DFT results

PBEsol with a finer k-mesh on r²SCAN+rVV10 geometries predicts that t-PbTiO$_3$(001) (space group P4mm) between VN(001) electrodes in short circuit (17 cation planes thick, ending in PbO, rock-salt VN strained to fit the film, abrupt single-domain model) (remark: the same calculation in r2SCAN+rVV10 missed its lab check; the electrode is strained by up to 5.3%; carriers spilled into the film in r2SCAN+rVV10, so barriers and fields reflect a pinned band edge, not the interface; includes any change in the interface's bonding) has a change in electron Schottky barrier height on polarization reversal (P away from minus toward the electrode) of -0.07 eV.
LDA on r²SCAN+rVV10 geometries gives a shorted capacitor of polar (Pca21) ZrO2 (001) between V(110) electrodes (8 cation planes thick, bcc V strained to fit the film, abrupt single-domain model, polarization counted from cubic fluorite) (remark: the same calculation in r2SCAN+rVV10 missed its lab check; a band edge is near the Fermi level in r2SCAN+rVV10, so carriers may spill into the film; includes any change in the interface's bonding) a change in electron Schottky barrier height on polarization reversal (P away from minus toward the electrode) of 0.47 eV.
LDA on r²SCAN+rVV10 geometries gives the CoSi$_2$(001)/Pca2_1-Hf$_{0.5}$Zr$_{0.5}$O$_2$(001)/CoSi$_2$(001) junction in short circuit with Si termination of both electrodes (12 cation layers thick, ordered alloy, fluorite-type CoSi$_2$ strained to match the film, abrupt interfaces, single domain, polarization referenced to cubic fluorite) (remark: the same calculation in r2SCAN+rVV10 missed its lab check; the electrode is strained by up to 5.1%; includes any change in the interface's bonding) a change in electron Schottky barrier height on polarization reversal (P away from minus toward the electrode) of 0.00 eV.
spin-polarized r²SCAN+rVV10 on geometries relaxed without spin gives (001)-oriented polar orthorhombic Hf$_{0.5}$Zr$_{0.5}$O$_2$ (space group Pca2_1) between short-circuited titanium-terminated TiN(111) electrodes (8 cation planes thick, ordered alloy, rock-salt TiN strained to fit the film, abrupt single-domain model, polarization counted from cubic fluorite, with 1 O removed for each outermost cation at its top interface, at the bottom electrode) (remark: the same calculation in r2SCAN+rVV10 missed its lab check; a band edge is near the Fermi level in r2SCAN+rVV10, so carriers may spill into the film; includes any change in the interface's bonding) a change in electron Schottky barrier height on polarization reversal (P away from minus toward the electrode) of 0.27 eV.
TASK on r²SCAN+rVV10 geometries gives a short-circuited W(110)/Hf$_{0.5}$Zr$_{0.5}$O$_2$(001)/W(110) capacitor with a polar Pca2_1 film (8 cation planes thick, ordered alloy, bcc W strained to fit the film, abrupt single-domain model, polarization counted from cubic fluorite, with 1/6 O added for each outermost cation at its top interface, at the bottom electrode) (remark: the same calculation in r2SCAN+rVV10 missed its lab check; includes any change in the interface's bonding) a change in electron Schottky barrier height on polarization reversal (P away from minus toward the electrode) of -0.32 eV.
TASK on r²SCAN+rVV10 geometries predicts that a polar tetragonal (P4mm) PbTiO$_3$(001) slab between the (001) faces of two short-circuited aluminum electrodes (17 cation planes thick, ending in PbO, fcc Al strained to fit the film, abrupt single-domain model) (remark: the same calculation in r2SCAN+rVV10 missed its lab check; sensitive to the k-mesh; a band edge is near the Fermi level in r2SCAN+rVV10, so carriers may spill into the film; includes any change in the interface's bonding) has a change in electron Schottky barrier height on polarization reversal (P away from minus toward the electrode) of 0.49 eV.
PBEsol on r²SCAN+rVV10 geometries predicts that a short-circuited IrAl(110)/ZrO$_2$(001)/IrAl(110) capacitor with a ferroelectric Pca2_1 film (t$_{FE}$ = 8 cation layers, IrAl (CsCl type) strained to the FE, abrupt interfaces, single domain, P referenced to Fm-3m fluorite) (remark: the same calculation in r2SCAN+rVV10 missed its lab check; sensitive to the k-mesh; includes any change in the interface's bonding) has a change in electron Schottky barrier height on polarization reversal (P away from minus toward the electrode) of -0.11 eV.
PBEsol on r²SCAN+rVV10 geometries gives a zero-bias junction of w-GaN(0001) with Ti-terminated TiC(111) on both sides (single-domain film of 8 cation layers, sharp interfaces, rocksalt TiC electrodes strained to the film lattice) (remark: the same calculation in r2SCAN+rVV10 missed its lab check; a band edge is near the Fermi level in r2SCAN+rVV10, so carriers may spill into the film; includes any change in the interface's bonding) a change in electron Schottky barrier height on polarization reversal (P away from minus toward the electrode) of -0.80 eV.
PBEsol on r²SCAN+rVV10 geometries predicts that a shorted capacitor of polar (Pca21) Hf0.5Zr0.5O2 (001) between Rh(111) electrodes (8 cation planes thick, ordered alloy, fcc Rh strained to fit the film, abrupt single-domain model, polarization counted from cubic fluorite) (remark: the same calculation in r2SCAN+rVV10 missed its lab check; the electrode is strained by up to 5.4%; includes any change in the interface's bonding) has a change in electron Schottky barrier height on polarization reversal (P away from minus toward the electrode) of -0.23 eV.
r²SCAN+rVV10 gives the Zr(0001)/w-Al$_{0.75}$Sc$_{0.25}$N(0001)/Zr(0001) junction in short circuit (8 cation planes across the film, ordered cation sublattice with zigzag chains of the minority species, film's in-plane lattice imposed on hcp Zr, no domain walls) (remark: this method missed its lab check; an interface reacted; includes any change in the interface's bonding) a change in electron Schottky barrier height on polarization reversal (P away from minus toward the electrode) of -0.95 eV, an electron barrier for polarization away from the electrode minus that for polarization toward it, with the difference scaled to a thick film of -0.90 eV and a screening length λ$_{eff}$ of -0.034 angstrom.
PBEsol on r²SCAN+rVV10 geometries predicts that a shorted capacitor of polar (Pca21) Hf0.5Zr0.5O2 (001) between O-ended IrO2(100) electrodes (8 cation planes thick, ordered alloy, rutile IrO2 strained to fit the film, abrupt single-domain model, polarization counted from cubic fluorite) (remark: the same calculation in r2SCAN+rVV10 missed its lab check; includes any change in the interface's bonding) has a change in electron Schottky barrier height on polarization reversal (P away from minus toward the electrode) of 1.62 eV.
PBEsol with a finer k-mesh on r²SCAN+rVV10 geometries predicts that the Ru(0001)/w-ZnO(0001)/Ru(0001) junction in short circuit (8 cation planes thick, hcp Ru strained to fit the film, abrupt single-domain model) (remark: the same calculation in r2SCAN+rVV10 missed its lab check; carriers spilled into the film in r2SCAN+rVV10, so barriers and fields reflect a pinned band edge, not the interface; includes any change in the interface's bonding) has a change in electron Schottky barrier height on polarization reversal (P away from minus toward the electrode) of -0.83 eV.
PBEsol with a finer k-mesh on r²SCAN+rVV10 geometries gives a zero-bias junction of w-Al$_{0.75}$Y$_{0.25}$N(0001) with Ta-terminated TaN(111) on both sides (film thickness 8 cation planes, less abundant cation ordered in zigzag chains, rock-salt-structured TaN strained in-plane to match the film, atomically sharp interfaces, single-domain state) (remark: the same calculation in r2SCAN+rVV10 missed its lab check; the electrode is strained by up to 7.8%; an electrode reconstructed; includes any change in the interface's bonding) a change in electron Schottky barrier height on polarization reversal (P away from minus toward the electrode) of -0.36 eV.
r²SCAN+rVV10 predicts that a short-circuited Mo(110)/Hf$_{0.5}$Zr$_{0.5}$O$_2$(001)/Mo(110) capacitor with a polar Pca2_1 film (8 cation planes thick, ordered alloy, bcc Mo strained to fit the film, abrupt single-domain model, polarization counted from cubic fluorite, with 1/2 O added and 1/2 H added for each outermost cation at its top interface, at the bottom electrode) (remark: this method missed its lab check; includes any change in the interface's bonding) has a change in electron Schottky barrier height on polarization reversal (P away from minus toward the electrode) of 0.19 eV, an electron barrier for polarization away from the electrode minus that for polarization toward it, with the difference scaled to a thick film of 0.20 eV and a screening length λ$_{eff}$ of 0.016 angstrom.
r²SCAN+rVV10 gives a shorted capacitor of tetragonal (P4mm) PbTiO3 (001) between Ir-ended IrAl(001) electrodes (16 cation planes thick, ending in TiO2 below and PbO above, CsCl-type IrAl strained to fit the film, abrupt single-domain model, at the top electrode) (remark: this method missed its lab check; the electrode is strained by up to 8.3%; carriers spilled into the film in r2SCAN+rVV10, so barriers and fields reflect a pinned band edge, not the interface; includes any change in the interface's bonding) a change in electron Schottky barrier height on polarization reversal (P away from minus toward the electrode) of -0.12 eV, an electron barrier for polarization away from the electrode minus that for polarization toward it, with the difference scaled to a thick film of -0.13 eV and a screening length λ$_{eff}$ of -0.006 angstrom.
spin-polarized r²SCAN+rVV10 on geometries relaxed without spin predicts that a shorted capacitor of polar (Pca21) Hf0.5Zr0.5O2 (001) between Ta-ended TaN(111) electrodes (6 cation planes thick, ordered alloy, rock-salt TaN strained to fit the film, abrupt single-domain model, polarization counted from cubic fluorite) (remark: the same calculation in r2SCAN+rVV10 missed its lab check; the film is so thin that its interfaces distort its middle; an electrode reconstructed; includes any change in the interface's bonding) has a change in electron Schottky barrier height on polarization reversal (P away from minus toward the electrode) of -0.56 eV.
TASK on r²SCAN+rVV10 geometries gives (001)-oriented polar orthorhombic Hf$_{0.5}$Zr$_{0.5}$O$_2$ (space group Pca2_1) between short-circuited tantalum-terminated TaC(111) electrodes (t$_{FE}$ = 8 cation layers, ordered cations, B1-TaC strained to the FE lattice, abrupt monodomain model, P vs. cubic fluorite) (remark: the same calculation in r2SCAN+rVV10 missed its lab check; includes any change in the interface's bonding) a change in electron Schottky barrier height on polarization reversal (P away from minus toward the electrode) of -0.63 eV.
LDA on r²SCAN+rVV10 geometries predicts that a zero-bias junction of w-Al$_{0.67}$Sc$_{0.33}$N(0001) with Ti-terminated TiN(111) on both sides (8 cation planes thick, ordered alloy with zigzag chains of the rarer cation, rock-salt TiN strained to fit the film, abrupt single-domain model, with 1/3 N removed for each outermost cation at its top interface, at the top electrode) (remark: the same calculation in r2SCAN+rVV10 missed its lab check; the electrode is strained by up to 5.6%; a band edge may be pinned at the Fermi level; includes any change in the interface's bonding) has a change in electron Schottky barrier height on polarization reversal (P away from minus toward the electrode) of -0.12 eV.
PBEsol on r²SCAN+rVV10 geometries predicts that a polar tetragonal (P4mm) PbZr$_{0.5}$Ti$_{0.5}$O$_3$(001) slab between the (001) faces of two short-circuited platinum electrodes (17 cation planes thick, ending in (Zr,Ti)O2, ordered alloy, fcc Pt strained to fit the film, abrupt single-domain model) (remark: the same calculation in r2SCAN+rVV10 missed its lab check; includes any change in the interface's bonding) has a change in electron Schottky barrier height on polarization reversal (P away from minus toward the electrode) of 0.40 eV.
LDA on r²SCAN+rVV10 geometries gives a P4mm BaTiO$_3$(001) ferroelectric capacitor with RuO$_2$-terminated SrRuO$_3$(001) top and bottom electrodes in short circuit (17 cation planes thick, ending in BaO, cubic perovskite SrRuO3 strained to fit the film, abrupt single-domain model, with Pb in place of all the outermost cations at its top interface, at the bottom electrode) (remark: the same calculation in r2SCAN+rVV10 missed its lab check; sensitive to spin; a band edge may be pinned at the Fermi level; a band edge is near the Fermi level in r2SCAN+rVV10, so carriers may spill into the film; includes any change in the interface's bonding) a change in electron Schottky barrier height on polarization reversal (P away from minus toward the electrode) of 0.75 eV.
RPBE on r²SCAN+rVV10 geometries gives a polar tetragonal (P4mm) PbTiO$_3$(001) slab between the (001) faces of two short-circuited platinum electrodes (17 cation planes thick, ending in TiO2, fcc Pt strained to fit the film, abrupt single-domain model, with Zr in place of all the outermost cations at its top interface, at the top electrode) (remark: the same calculation in r2SCAN+rVV10 missed its lab check; a band edge is near the Fermi level in r2SCAN+rVV10, so carriers may spill into the film; includes any change in the interface's bonding) a change in electron Schottky barrier height on polarization reversal (P away from minus toward the electrode) of -1.17 eV.
PBEsol on r²SCAN+rVV10 geometries gives a shorted capacitor of wurtzite AlN (0001) between VO2-ended SrVO3(001) electrodes (8 cation planes thick, cubic perovskite SrVO3 strained to fit the film, abrupt single-domain model) (remark: the same calculation in r2SCAN+rVV10 missed its lab check; an electrode reconstructed; sensitive to spin; includes any change in the interface's bonding) a change in electron Schottky barrier height on polarization reversal (P away from minus toward the electrode) of 1.51 eV.
RPBE on r²SCAN+rVV10 geometries predicts that a shorted ferroelectric capacitor with P4mm KNbO$_3$(001) meeting the terminal Co plane of CoAl(001) at both interfaces (17 cation planes with NbO$_2$ outermost, CoAl (structure type CsCl) strained to the film's in-plane cell, sharp-interface monodomain model) (remark: the same calculation in r2SCAN+rVV10 missed its lab check; sensitive to the k-mesh; carriers spilled into the film in r2SCAN+rVV10, so barriers and fields reflect a pinned band edge, not the interface; includes any change in the interface's bonding) has a change in electron Schottky barrier height on polarization reversal (P away from minus toward the electrode) of 0.74 eV.
LDA on r²SCAN+rVV10 geometries predicts that a shorted capacitor of polar (Pca21) Hf0.5Zr0.5O2 (111) between Ru(0001) electrodes (8 cation planes thick, ordered alloy, hcp Ru strained to fit the film, abrupt single-domain model, polarization counted from cubic fluorite) (remark: the same calculation in r2SCAN+rVV10 missed its lab check; includes any change in the interface's bonding) has a change in electron Schottky barrier height on polarization reversal (P away from minus toward the electrode) of -0.20 eV.
PBEsol with a finer k-mesh on r²SCAN+rVV10 geometries predicts that a shorted capacitor of tetragonal (P4mm) KNbO3 (001) between NiO2-ended LaNiO3(001) electrodes (17 cation planes thick, ending in KO, cubic perovskite LaNiO3 strained to fit the film, abrupt single-domain model) (remark: the same calculation in r2SCAN+rVV10 missed its lab check; sensitive to spin; carriers spilled into the film in r2SCAN+rVV10, so barriers and fields reflect a pinned band edge, not the interface; includes any change in the interface's bonding) has a change in electron Schottky barrier height on polarization reversal (P away from minus toward the electrode) of 0.59 eV.
PBEsol on r²SCAN+rVV10 geometries gives the Al(111)/w-Al$_{0.67}$Sc$_{0.33}$N(0001)/Al(111) capacitor in short circuit (8 cation planes thick, ordered alloy with zigzag chains of the rarer cation, fcc Al strained to fit the film, abrupt single-domain model, with 1/3 O added for each outermost cation at its top interface, at the bottom electrode) (remark: the same calculation in r2SCAN+rVV10 missed its lab check; an electrode reconstructed; includes any change in the interface's bonding) a change in electron Schottky barrier height on polarization reversal (P away from minus toward the electrode) of -0.06 eV.
PBEsol with a finer k-mesh on r²SCAN+rVV10 geometries gives the Ir(110)/w-AlN(0001)/Ir(110) capacitor in short circuit (8 cation layers, fcc iridium pseudomorphic to the film, single ferroelectric domain, abrupt junctions) (remark: the same calculation in r2SCAN+rVV10 missed its lab check; includes any change in the interface's bonding) a change in electron Schottky barrier height on polarization reversal (P away from minus toward the electrode) of 0.48 eV.
r²SCAN+rVV10 gives the Ir(111)/w-GaN(0001)/Ir(111) capacitor in short circuit (8 cation layers, fcc iridium pseudomorphic to the film, single ferroelectric domain, abrupt junctions) (remark: this method missed its lab check; includes any change in the interface's bonding) a change in electron Schottky barrier height on polarization reversal (P away from minus toward the electrode) of -0.56 eV, an electron barrier for polarization away from the electrode minus that for polarization toward it, with the difference scaled to a thick film of -0.55 eV and a screening length λ$_{eff}$ of -0.018 angstrom.
RPBE on r²SCAN+rVV10 geometries predicts that the Pt(110)/w-AlN(0001)/Pt(110) capacitor in short circuit (8 cation layers, fcc platinum pseudomorphic to the film, single ferroelectric domain, abrupt junctions) (remark: the same calculation in r2SCAN+rVV10 missed its lab check; an electrode reconstructed; includes any change in the interface's bonding) has a change in electron Schottky barrier height on polarization reversal (P away from minus toward the electrode) of 0.14 eV.
LDA on r²SCAN+rVV10 geometries predicts that a shorted capacitor of wurtzite Al0.67Sc0.33N (0001) between Pt(111) electrodes (8 cation planes thick, ordered alloy with zigzag chains of the rarer cation, fcc Pt strained to fit the film, abrupt single-domain model, with Si in place of all the outermost cations at its top interface, at the bottom electrode) (remark: the same calculation in r2SCAN+rVV10 missed its lab check; an electrode reconstructed; includes any change in the interface's bonding) has a change in electron Schottky barrier height on polarization reversal (P away from minus toward the electrode) of -0.36 eV.
r²SCAN+rVV10 gives a zero-bias junction of w-Al$_{0.67}$Sc$_{0.33}$N(0001) with Si-terminated CoSi$_2$(111) on both sides (8 cation planes thick, ordered alloy with zigzag chains of the rarer cation, fluorite-type CoSi2 strained to fit the film, abrupt single-domain model) (remark: this method missed its lab check; an electrode reconstructed; includes any change in the interface's bonding) a change in electron Schottky barrier height on polarization reversal (P away from minus toward the electrode) of -0.17 eV, an electron barrier for polarization away from the electrode minus that for polarization toward it, with the difference scaled to a thick film of -0.17 eV and a screening length λ$_{eff}$ of -0.007 angstrom.
PBEsol on r²SCAN+rVV10 geometries predicts that a short-circuited RuAl(110)/wurtzite AlN(0001)/RuAl(110) capacitor (8-cation-layer film, RuAl electrodes (CsCl structure) strained to the film's lattice, monodomain, sharp interfaces) (remark: the same calculation in r2SCAN+rVV10 missed its lab check; the electrode is strained by up to 6.2%; an electrode reconstructed; includes any change in the interface's bonding) has a change in electron Schottky barrier height on polarization reversal (P away from minus toward the electrode) of -0.29 eV.